Task: estimate the DFT (PBE) result for B3 Cu2 S2 (space group I4/m).
Answer: heat of formation -0.06 eV per atom

Task: estimate the DFT (PBE) result for Ge2 La1 Li1 (space group Pnma).
Answer: heat of formation -0.70 eV per atom

Q: What does DFT (r2SCAN) give for Ba4 O7 Ti2 (space group C2/m)?
A: The heat of formation is -3.06 eV per atom.

Q: What does DFT (r2SCAN) give for Li14 O13 Si3 (space group C2)?
A: The heat of formation is -2.46 eV per atom.

Q: What does r²SCAN+rVV10 give for Rb4HgCl6 (space group Im-3m)?
A: The heat of formation is -1.86 eV per atom.

Task: estimate the DFT (r2SCAN) result for C2 Nb2 V1 (space group Immm).
Answer: heat of formation -0.56 eV per atom

Task: estimate the DFT (r2SCAN) result for C4 Mo2 Sc1 V1 (space group P-3m1).
Answer: heat of formation -0.37 eV per atom

Q: What does DFT-LDA give for LiNi2Si (space group Fm-3m)?
A: The heat of formation is -0.59 eV per atom.

Task: estimate the DFT (r2SCAN) result for Ba1 O4 Te1 (space group I4_1/a).
Answer: heat of formation -1.89 eV per atom

Q: What does DFT (PBE) give for Ti6InBi (space group Pm-3)?
A: The heat of formation is -0.12 eV per atom.

Q: What does DFT (r2SCAN) give for LiTlHgTe2 (space group I-4m2)?
A: The heat of formation is -0.53 eV per atom.

Task: estimate the DFT (r2SCAN) result for HfPdGe (space group F-43m).
Answer: heat of formation -0.78 eV per atom

Q: What does r²SCAN+rVV10 give for Mg2 Po1 Te1 (space group Pbam)?
A: The heat of formation is -0.86 eV per atom.

Task: estimate the DFT (r2SCAN) result for C5 Hf1 W4 (space group P6_3/mmc).
Answer: heat of formation -0.31 eV per atom

Task: estimate the DFT (PBE) result for Mg2CoH5 (space group P4/nmm).
Answer: heat of formation -0.26 eV per atom
When Mg2CoH5 (P4/nmm) is measured, the formation enthalpy is -215 kJ/mol.

Task: estimate the DFT (r2SCAN) result for Al2 Ba1 O6 Si1 (space group P1).
Answer: heat of formation -3.21 eV per atom

Q: What does r²SCAN+rVV10 give for Au1 Br1 S2 (space group C2/m)?
A: The heat of formation is -0.01 eV per atom.

Q: What does DFT (r2SCAN) give for Cu5 Na2 S5 (space group P-6m2)?
A: The heat of formation is -0.56 eV per atom.

Q: What does DFT (r2SCAN) give for inverse spinel NiFe2O4 (space group Imma)?
A: The heat of formation is -1.58 eV per atom.
When NiFe2O4 (trevorite, Fd-3m) is measured, the formation enthalpy is -258.1 kcal/mol.

Q: What does r²SCAN+U give for Sr2MnO4F2·H2O (space group P-42_1m)?
A: The heat of formation is -2.32 eV per atom.

Task: estimate the DFT (r2SCAN) result for Ca1 O9 Ti4 (space group P4/m).
Answer: heat of formation -3.15 eV per atom

Task: estimate the r²SCAN+rVV10 result for Ba1 Mg1 O2 (space group P3_121).
Answer: heat of formation -2.86 eV per atom

Q: What does r²SCAN+rVV10 give for Ba2Ni3Sb4 (space group Ibam)?
A: The heat of formation is -0.64 eV per atom.

Task: estimate the DFT (r2SCAN) result for Bi1 Rh1 Te1 (space group P2_13).
Answer: heat of formation -0.42 eV per atom

Task: estimate the DFT (r2SCAN) result for As1 La1 Pt5 (space group R-3m).
Answer: heat of formation -0.71 eV per atom

Task: estimate the DFT (r2SCAN) result for orthorhombic YNiO3 perovskite.
Answer: heat of formation -2.52 eV per atom

Task: estimate the r²SCAN+U result for In3 Li3 Ni2 O8 (space group C2).
Answer: heat of formation -1.80 eV per atom

Q: What does HSE06+D3 give for B2 S1 Se2 (space group Cmcm)?
A: The heat of formation is -0.14 eV per atom.

Q: What does HSE06+D3 give for Cd1 Ra1 Si1 Te4 (space group I-4)?
A: The heat of formation is -0.74 eV per atom.

Task: estimate the DFT (r2SCAN) result for Co3CuBe2Si2 (space group P-4m2).
Answer: heat of formation -0.34 eV per atom

Task: estimate the r²SCAN+rVV10 result for Cs1 Cu3 S4 Ti1 (space group C222_1).
Answer: heat of formation -0.99 eV per atom

Q: What does DFT (PBE) give for Au1 Rb3 Sn4 (space group Pmmn)?
A: The heat of formation is -0.34 eV per atom.